When S(O) in m-HfO₂ (charge +1, spin 1/2, on the O site with 3 Hf at a mean 2.08 Å, about C1 symmetry, nucleus: Hf with 6 O at 2.05 to 2.25 Å and 1 S at 2.43 Å, 2.43 Å from the atom with the most spin) is calculated with PBEsol on HSE06 geometries (remark: this charge is never the stable one; the isotropic part lacks core polarization), the Hf-177 isotropic HFCC is 9.15 MHz and the b(¹⁷⁷Hf) in A∥ = a + 2b is 3.26 MHz.